First-principles data

At the PBEsol level, GeNi4Si3 in Pm shows a volume of 12.1 Å³/atom.

According to PBEsol, Si2TiZr in Pmn21 has a volume of 16.1 Å³/atom.

At the PET-OMAD-S (machine-learned potential) level, PbSeSnTe in P2/m (superlattice period 1 + 1) shows a volume of 29.8 Å³/atom.

According to PBE, AgCuS4Ta2 in P3m1 (superlattice period 2 + 2) has a volume of 17.4 Å³/atom.